DFT-HSE06 gives an O vacancy with added S near the interface of amorphous HfO2 on amorphous In2O3 (6.5 Å into the amorphous In2O3 from interface 1) (remark: one site in one model; a lower structure may be missing; includes a wider rearrangement of the stack; not checked against measurements) a binding energy E_b referenced to an isolated S atom, positive for a bound state, for the Fermi level at the valence band maximum of amorphous In2O3 of 3.38 eV. DFT-r2SCAN gives an O vacancy with added S near the interface of amorphous SiO2 on amorphous InGaZnO4 (model 2) (0.4 Å into the amorphous SiO2 from interface 1) (remark: one site in one model; includes a wider rearrangement of the stack; the defect moves or rebonds away from this site; not checked against measurements) a binding energy E_b referenced to an isolated S atom, positive for a bound state, with the defect charge unchanged at +2 of 3.45 eV and a binding energy E_b referenced to an isolated S atom, positive for a bound state, for the Fermi level at the valence band maximum of amorphous InGaZnO4 of 3.45 eV. DFT-HSE06 gives V_O+S near the SiO2/4H-SiC polar-face interfaces (0.9 Å into a-SiO2 from interface 1, SiO2/4H-SiC(0001) (Si face)) (remark: one site in one model; not checked against measurements) a binding energy E_b referenced to an isolated S atom, positive for a bound state, with the defect charge unchanged at +1 of 3.39 eV, a binding energy E_b referenced to an isolated S atom, positive for a bound state, with the defect charge unchanged at 0 of 3.45 eV, a sulfur binding energy referenced to the isolated atom (ε_F = E_VBM of 4H-SiC, positive if favorable) of 2.75 eV, an E_bind(S) (isolated-atom reference, exothermic positive, E_F at midgap of 4H-SiC) of 3.45 eV and a binding energy relative to an isolated S atom with the Fermi level at the conduction band minimum of 4H-SiC (positive = bound) of 3.45 eV. HISS predicts that missing O atom with S added, near the boundary of amorphous ZrO2 on amorphous Al2O3 (0.1 Å deep in a-Al2O3, measured from interface 1) (remark: one site in one model; not checked against measurements) has a binding energy E_b referenced to an isolated S atom, positive for a bound state, with the defect charge unchanged at +1 of 3.52 eV, a binding energy E_b referenced to an isolated S atom, positive for a bound state, with the defect charge unchanged at 0 of 5.29 eV and a dissociation energy for release of a free S atom, E_F = E_CBM of a-ZrO2 of 4.72 eV. DFT-HSE06 predicts that a near-interface Si DB (three Si back bonds) with extra S in HfO2/Si(001) (d = 0.6 Å into Si, interface 1: upper Si(001)/HfO2) (remark: one site in one model; a nearby site is lower; a lower state of another sort isn't counted; the site was built around H, so may be tight; a lower structure may be missing; the passivant also bonds to other atoms; includes a wider rearrangement of the stack; not checked against measurements) has a binding energy E_b referenced to an isolated S atom, positive for a bound state, with the defect charge unchanged at +1 of 3.54 eV.